Calculated properties

Crystal  Space group  Case  Functional  Remark  ΔHf [eV atom⁻¹]
NaAl2TaO6  R-3  -  RPA@r2SCAN  doubtful: it includes the strain energy of another functional's geometry  -3.0
HfSn2SiO8  Immm, no. 71  -  rMS-RPBEl  doubtful: it includes the strain energy of another functional's geometry  -2.1
Cu2AlTeSe2  Cmc2_1, no. 36  -  GGA-PBEsol  -  -0.3
MgScPd4Sn2 intermetallic  R-3m, no. 166  -  r2SCAN+SOC  doubtful: it includes the strain energy of another functional's geometry  -0.8
Li3SbNi2O6  C2/m, no. 12  -  GGA-PBEsol  -  -1.5
TaMo3Se4S2Te2  Cm, no. 8  -  HSE06+D3(BJ)  doubtful: it includes the strain energy of another functional's geometry  -0.7
CaAl2Si2-type BaMg2As2  P-3m1, no. 164  -  HSE  -  -1.1
Na5AuBr3Cl  Cm  -  SOGGA  -  -1.3
MoMnFeAl  F-43m  -  rev-vdW-DF2  doubtful: it includes the strain energy of another functional's geometry  -0.3
SiSbSe3  R-3, no. 148  two-dimensional crystal, thickness 1 layer  r2SCAN+D3(BJ)-ATM+SOC  -  -0.3
V4Pt5Au intermetallic  P4/mmm, no. 123  -  r2SCAN+SOC  doubtful: it includes the strain energy of another functional's geometry  -0.5
Rh3BSn  I4/mcm, no. 140  -  r2SCAN+SOC  doubtful: it includes the strain energy of another functional's geometry  -0.4